First-principles data

Task: estimate the PBEsol result for FeCo2Ir2ZnGa2 [P4/mmm] (2:2 superlattice) (remark: doubtful).
Answer: magnetocrystalline anisotropy (positive for an easy axis) -0.206 meV/atom and magnetocrystalline anisotropy per volume (positive for an easy axis) -2.659 MJ/m³

Task: estimate the LDA result for MoWFe2Pt4 [P4/mmm] (2:2 superlattice) (remark: doubtful).
Answer: magnetocrystalline anisotropy (positive for an easy axis) 0.161 meV/atom and magnetocrystalline anisotropy per volume (positive for an easy axis) 1.859 MJ/m³